Crystal & Case & Theory & Remark & ΔE$_{diss}$(0 K) [eV] \\
\hline
the gas-phase dissociation SiCl3(NHMe)⁺ → SiCl3⁺ + NHMe & - & ωB97M-V//ωB97X-D3(BJ) & not checked against measurements & 3.08 \\
reaction Ta(SH)$_{5}$⁺(g) → Ta(SH)$_{4}$⁺(g) + SH(g) & - & ωB97M-V//ωB97X-D3(BJ) & not checked against measurements & 0.92 \\
the gas-phase dissociation TeCl(OiPr)⁻ → Te(OiPr)⁻ + Cl & - & ωB97M-V//ωB97X-D3(BJ) & not checked against measurements & 2.81 \\
gas-phase dissociation Et2S2⁻ → CH3CHSSCH2CH3⁻ + H & parent molecule: diethyl disulfide & ωB97M-V//ωB97X-D3(BJ) & not checked against measurements & 2.66 \\
the gas-phase dissociation In(iPr)3⁺ → In(iPr)2⁺ + iPr & - & ωB97M-V//ωB97X-D3(BJ) & not checked against measurements & 0.83 \\
gas-phase fragmentation pathway [WO]⁻ → [O]⁻ + W & - & ωB97M-V//ωB97X-D3(BJ) & not checked against measurements; includes a large, rough spin-orbit shift; a ground state's spin is unsure & 6.83 \\
breakup of the free negative ion SnHBr$_{2}$⁻ into SnHBr and Br⁻ fragments & - & ωB97M-V//ωB97X-D3(BJ) & not checked against measurements & 1.93 \\
gas-phase dissociation Rh(CO)(PMe3)⁺ → Rh(CO)⁺ + PMe3 & - & ωB97M-V//ωB97X-D3(BJ) & not checked against measurements & 3.22 \\
gas-phase dissociation ZrEtCl⁻ → ZrEt⁻ + Cl & - & ωB97M-V//ωB97X-D3(BJ) & not checked against measurements & 5.54 \\
gas-phase fragmentation of the CoH$_{2}$Cl⁻ anion to CoHCl⁻ and atomic hydrogen & - & ωB97M-V//ωB97X-D3(BJ) & not checked against measurements; unsure, as CCSD(T) disagrees & 2.03 \\
gas-phase dissociation SiCl(OMe)3⁻ → SiCl(OMe)2⁻ + OCH3 & - & ωB97M-V//ωB97X-D3(BJ) & not checked against measurements; the ion is at best metastable & 2.30 \\
gas-phase reaction Sb(NH$_{2}$)⁺ → Sb + NH$_{2}$⁺ & - & ωB97M-V//ωB97X-D3(BJ) & not checked against measurements & 6.18 \\